DFT results

r²SCAN+rVV10 gives In4Rh (P4/mmm) a density of electronic states g(E) within roughly 0.2 eV on either side of the Fermi level of 0.499 states/eV per atom.
OFR2 predicts that a 2D form of NiSeS (R-3m) (1 ML) has a density of electronic states g(E) within roughly 0.2 eV on either side of the Fermi level of 0.433 states/eV per atom.
DFT (PBEsol) gives a Sc5C(11-20) slab (R-3m) (slab thickness = 9.8 Å) a density of electronic states g(E) within roughly 0.2 eV on either side of the Fermi level of 1.361 states/eV per atom.
HSE06 hybrid DFT gives a Sc2MgGe2(101) slab (P4/mbm) (slab thickness = 12.0 Å) a density of electronic states g(E) within roughly 0.2 eV on either side of the Fermi level of 0.318 states/eV per atom.